Computed values

the Al-for-Si substitution at the CoSi2(111)/3C-SiC(111) coincidence-lattice interface with Si/Si terminations (substituting for Si 2.3 Å from the interface plane, one solute atom per 1.10 nm², matched at 9:13 surface cells, rotated by 13.9°, SiC strained by 1.5% and 1.5%) was studied in r2SCAN (remark: not checked against measurements; an idealized interface, with no sites tried inside the SiC), where its segregation energy from a substitutional site in bulk CoSi2 (negative if bound) equals -0.37 eV. As on the Si sublattice at the Σ5 (310)[001] symmetric tilt GB of CoSi2 with the fluorite structure (one solute atom per 0.89 nm²) was studied in RPBE (remark: not checked against measurements), where its segregation energy from a substitutional site in bulk CoSi2 (negative if bound) (most stable site) equals -0.68 eV. Mn substituting for Co at the coincidence interface of Si-terminated CoSi2(111) with β-Si3N4(0001) (one solute atom per 0.49 nm², matched at 4:1 surface cells, rotated by 0°, Si3N4 strained by -1.2% and -1.2%) was studied in RPBE (remark: not checked against measurements; an idealized interface, with no sites tried inside the Si3N4), where its segregation energy from a substitutional site in bulk CoSi2 (negative if bound) (most stable site) equals -0.46 eV. Co substituting for Si at the coincidence interface of Si-terminated CoSi2(111) with N-terminated wurtzite AlN(000-1) (substituting for Si 2.9 Å from the interface plane, one antisite atom per 1.10 nm², matched at 9:13 surface cells, rotated by 13.9°, AlN strained by 0.7% and 0.7%) was studied in r2SCAN (remark: not checked against measurements; an idealized interface, with no sites tried inside the AlN; the antisite atom relaxes over 1 Å off that site), where its segregation energy from a substitutional site in bulk CoSi2 (negative if bound) equals -0.86 eV. Within PBEsol, P substituting for Co at the coincidence interface of Si-terminated CoSi2(111) with Ru(0001) (one solute atom per 0.86 nm², matched at 7:13 surface cells, rotated by 5.2°, Ru strained by 2% and 2%) (remark: not checked against measurements; an idealized interface, with no sites tried inside the Ru) is found to have a segregation energy from a substitutional site in bulk CoSi2 (negative if bound) (most stable site) of -0.58 eV. Si substituting for Co at the coincidence interface of Si-terminated CoSi2(111) with N-terminated WC-type TaN(0001) (substituting on the most open Co site, one antisite atom per 0.86 nm², matched at 7:12 surface cells, rotated by 10.9°, TaN strained by -2.2% and -2.2%) was studied in r2SCAN (remark: not checked against measurements; an idealized interface, with no sites tried inside the TaN; a lower structure may exist; the clean interface may be only metastable), where its segregation energy from a substitutional site in bulk CoSi2 (negative if bound) equals 0.38 eV. Cl substituting for Si at the coincidence interface of Si-terminated CoSi2(111) with bcc Ta(110) (substituting for Si 1.0 Å from the interface plane, one solute atom per 1.22 nm², matched at 5:8 surface cells, rotated by 24.7°, Ta strained by 0.5% and -1.5%) was studied in r2SCAN (remark: not checked against measurements; an idealized interface, with no sites tried inside the Ta), where its segregation energy from a substitutional site in bulk CoSi2 (negative if bound) equals -0.65 eV.